Computed values

MnHfO3 (R3c) / harmonic phonons (r²SCAN+U, with PBEsol+U's Born charges) / r2SCAN+U frequency of the lowest zone-center optical mode (imaginary reported as negative): 125 cm⁻¹ / ω_max(Γ) (r2SCAN+U, no LO-TO splitting): 759 cm⁻¹ / lowest vibrational frequency among modes that double the unit cell (r2SCAN with Hubbard U, negative for an unstable mode): 79 cm⁻¹ / r2SCAN+U most negative phonon frequency (0 if no imaginary modes): 0 cm⁻¹ / upper limit of the r²SCAN+U phonon spectrum: 759 cm⁻¹ / average phonon frequency (r2SCAN+U): 322 cm⁻¹